* SrPtZn2Sn [Imm2]: r²SCAN imaginary part of the dielectric constant due to interband transitions at 0.5 eV 51, imaginary part of the dielectric constant due to interband transitions at 0.75 eV 40, imaginary part of the dielectric constant due to interband transitions at 1 eV 31, imaginary part of the dielectric constant due to interband transitions at 1.25 eV 28, imaginary part of the dielectric constant due to interband transitions at 1.5 eV 28, imaginary part of the dielectric constant due to interband transitions at 2 eV 18
* SrAu5Si2Bi [P4/mmm]: r²SCAN imaginary part of the dielectric constant due to interband transitions at 3 eV 9.9, imaginary part of the dielectric constant due to interband transitions at 5 eV 5.5
* Au5Zn3 [P4/mmm]: r²SCAN imaginary part of the dielectric constant due to interband transitions at 3 eV 6.8, imaginary part of the dielectric constant due to interband transitions at 5 eV 4.3
* Sc3CBi [Cmcm]: r²SCAN imaginary part of the dielectric constant due to interband transitions at 3 eV 13, imaginary part of the dielectric constant due to interband transitions at 5 eV 9.7
* YCuGa3 [I-4m2]: r²SCAN imaginary part of the dielectric constant due to interband transitions at 3 eV 20, imaginary part of the dielectric constant due to interband transitions at 5 eV 8.9
* Dy3Cu4Si4 [Immm]: r²SCAN imaginary part of the dielectric constant due to interband transitions at 3 eV 17, imaginary part of the dielectric constant due to interband transitions at 5 eV 10
* MgRuAl [I4mm]: r²SCAN imaginary part of the dielectric constant due to interband transitions at 0.5 eV 1.4, imaginary part of the dielectric constant due to interband transitions at 0.75 eV 11, imaginary part of the dielectric constant due to interband transitions at 1 eV 15, imaginary part of the dielectric constant due to interband transitions at 1.25 eV 14, imaginary part of the dielectric constant due to interband transitions at 1.5 eV 18, imaginary part of the dielectric constant due to interband transitions at 2 eV 12
* SrPdPtBi2 [P21/m]: r²SCAN+rVV10 imaginary part of the dielectric constant due to interband transitions at 0.5 eV 83, imaginary part of the dielectric constant due to interband transitions at 0.75 eV 51, imaginary part of the dielectric constant due to interband transitions at 1 eV 30, imaginary part of the dielectric constant due to interband transitions at 1.25 eV 20, imaginary part of the dielectric constant due to interband transitions at 1.5 eV 15, imaginary part of the dielectric constant due to interband transitions at 2 eV 11
* CaYbAsCl [R3m]: r²SCAN+rVV10 imaginary part of the dielectric constant due to interband transitions at 0.5 eV 9.4, imaginary part of the dielectric constant due to interband transitions at 0.75 eV 6.1, imaginary part of the dielectric constant due to interband transitions at 1 eV 4.8, imaginary part of the dielectric constant due to interband transitions at 1.25 eV 2.7, imaginary part of the dielectric constant due to interband transitions at 1.5 eV 2.0, imaginary part of the dielectric constant due to interband transitions at 2 eV 2.0
* Sr3Ru4Sn4 [I-43m]: r²SCAN imaginary part of the dielectric constant due to interband transitions at 0.5 eV 68, imaginary part of the dielectric constant due to interband transitions at 0.75 eV 28, imaginary part of the dielectric constant due to interband transitions at 1 eV 28, imaginary part of the dielectric constant due to interband transitions at 1.25 eV 21, imaginary part of the dielectric constant due to interband transitions at 1.5 eV 15, imaginary part of the dielectric constant due to interband transitions at 2 eV 11
* Zr6Bi2Te [Amm2]: r²SCAN imaginary part of the dielectric constant due to interband transitions at 3 eV 13, imaginary part of the dielectric constant due to interband transitions at 5 eV 8.4
* PtIn6Ge2 [P-62m]: r²SCAN imaginary part of the dielectric constant due to interband transitions at 3 eV 14, imaginary part of the dielectric constant due to interband transitions at 5 eV 3.9
* Hf2NbCo2 [Immm]: r²SCAN imaginary part of the dielectric constant due to interband transitions at 3 eV 17, imaginary part of the dielectric constant due to interband transitions at 5 eV 8.9
* fluorite-type terbium dihydride: r²SCAN imaginary part of the dielectric constant due to interband transitions at 3 eV 7.5, imaginary part of the dielectric constant due to interband transitions at 5 eV 4.8
* AgRhTe4 [P2/m]: r²SCAN+rVV10 imaginary part of the dielectric constant due to interband transitions at 3 eV 16, imaginary part of the dielectric constant due to interband transitions at 5 eV 5.5
* Sc6Ru5Au [Immm]: r²SCAN imaginary part of the dielectric constant due to interband transitions at 0.5 eV 56, imaginary part of the dielectric constant due to interband transitions at 0.75 eV 25, imaginary part of the dielectric constant due to interband transitions at 1 eV 16, imaginary part of the dielectric constant due to interband transitions at 1.25 eV 15, imaginary part of the dielectric constant due to interband transitions at 1.5 eV 13, imaginary part of the dielectric constant due to interband transitions at 2 eV 14
* BaMgAu4Ga2 [R-3m]: r²SCAN imaginary part of the dielectric constant due to interband transitions at 0.5 eV 60, imaginary part of the dielectric constant due to interband transitions at 0.75 eV 41, imaginary part of the dielectric constant due to interband transitions at 1 eV 40, imaginary part of the dielectric constant due to interband transitions at 1.25 eV 32, imaginary part of the dielectric constant due to interband transitions at 1.5 eV 21, imaginary part of the dielectric constant due to interband transitions at 2 eV 15
* Rh8Ir [I4/mmm]: r²SCAN imaginary part of the dielectric constant due to interband transitions at 3 eV 16, imaginary part of the dielectric constant due to interband transitions at 5 eV 4.0
* Ru2TiGa [P4/mmm]: r²SCAN imaginary part of the dielectric constant due to interband transitions at 0.5 eV 46, imaginary part of the dielectric constant due to interband transitions at 0.75 eV 14, imaginary part of the dielectric constant due to interband transitions at 1 eV 4.6, imaginary part of the dielectric constant due to interband transitions at 1.25 eV 7.5, imaginary part of the dielectric constant due to interband transitions at 1.5 eV 12, imaginary part of the dielectric constant due to interband transitions at 2 eV 20
* Y2Ni2Pt [Immm]: r²SCAN imaginary part of the dielectric constant due to interband transitions at 0.5 eV 50, imaginary part of the dielectric constant due to interband transitions at 0.75 eV 35, imaginary part of the dielectric constant due to interband transitions at 1 eV 26, imaginary part of the dielectric constant due to interband transitions at 1.25 eV 26, imaginary part of the dielectric constant due to interband transitions at 1.5 eV 24, imaginary part of the dielectric constant due to interband transitions at 2 eV 21
* Ca2Cu3GaGe4 [P-4m2]: r²SCAN imaginary part of the dielectric constant due to interband transitions at 0.5 eV 39, imaginary part of the dielectric constant due to interband transitions at 0.75 eV 25, imaginary part of the dielectric constant due to interband transitions at 1 eV 18, imaginary part of the dielectric constant due to interband transitions at 1.25 eV 11, imaginary part of the dielectric constant due to interband transitions at 1.5 eV 13, imaginary part of the dielectric constant due to interband transitions at 2 eV 16
* A15 niobium-germanium: r²SCAN imaginary part of the dielectric constant due to interband transitions at 3 eV 21, imaginary part of the dielectric constant due to interband transitions at 5 eV 11
* CaIrInGa [C2/m]: r²SCAN imaginary part of the dielectric constant due to interband transitions at 3 eV 12, imaginary part of the dielectric constant due to interband transitions at 5 eV 5.6
* La2Pd9Sn4 [P-3m1]: r²SCAN imaginary part of the dielectric constant due to interband transitions at 3 eV 8.6, imaginary part of the dielectric constant due to interband transitions at 5 eV 6.6
* CuMn2S4 [Fd-3m]: r²SCAN imaginary part of the dielectric constant due to interband transitions at 0.5 eV 31, imaginary part of the dielectric constant due to interband transitions at 0.75 eV 19, imaginary part of the dielectric constant due to interband transitions at 1 eV 13, imaginary part of the dielectric constant due to interband transitions at 1.25 eV 15, imaginary part of the dielectric constant due to interband transitions at 1.5 eV 11, imaginary part of the dielectric constant due to interband transitions at 2 eV 10
* Zr4In5Ga2 [P2/m]: r²SCAN imaginary part of the dielectric constant due to interband transitions at 0.5 eV 32, imaginary part of the dielectric constant due to interband transitions at 0.75 eV 31, imaginary part of the dielectric constant due to interband transitions at 1 eV 39, imaginary part of the dielectric constant due to interband transitions at 1.25 eV 35, imaginary part of the dielectric constant due to interband transitions at 1.5 eV 30, imaginary part of the dielectric constant due to interband transitions at 2 eV 24
* Mn2Pd4GaSb [R-3m]: r²SCAN imaginary part of the dielectric constant due to interband transitions at 0.5 eV 77, imaginary part of the dielectric constant due to interband transitions at 0.75 eV 52, imaginary part of the dielectric constant due to interband transitions at 1 eV 28, imaginary part of the dielectric constant due to interband transitions at 1.25 eV 18, imaginary part of the dielectric constant due to interband transitions at 1.5 eV 12, imaginary part of the dielectric constant due to interband transitions at 2 eV 9.1
* SrRhSi2 [P21/m]: r²SCAN imaginary part of the dielectric constant due to interband transitions at 0.5 eV 19, imaginary part of the dielectric constant due to interband transitions at 0.75 eV 20, imaginary part of the dielectric constant due to interband transitions at 1 eV 19, imaginary part of the dielectric constant due to interband transitions at 1.25 eV 21, imaginary part of the dielectric constant due to interband transitions at 1.5 eV 19, imaginary part of the dielectric constant due to interband transitions at 2 eV 16
* CaRhPd2B [P4/mmm]: r²SCAN imaginary part of the dielectric constant due to interband transitions at 3 eV 9.6, imaginary part of the dielectric constant due to interband transitions at 5 eV 4.3
* Sr3Ir4Ge4 [Immm]: r²SCAN imaginary part of the dielectric constant due to interband transitions at 0.5 eV 53, imaginary part of the dielectric constant due to interband transitions at 0.75 eV 39, imaginary part of the dielectric constant due to interband transitions at 1 eV 26, imaginary part of the dielectric constant due to interband transitions at 1.25 eV 22, imaginary part of the dielectric constant due to interband transitions at 1.5 eV 21, imaginary part of the dielectric constant due to interband transitions at 2 eV 18
* SrY2Zn6 [P6/mmm]: r²SCAN imaginary part of the dielectric constant due to interband transitions at 3 eV 5.4, imaginary part of the dielectric constant due to interband transitions at 5 eV 7.6
* Mo6Ni6C [Fd-3m]: r²SCAN imaginary part of the dielectric constant due to interband transitions at 3 eV 22, imaginary part of the dielectric constant due to interband transitions at 5 eV 11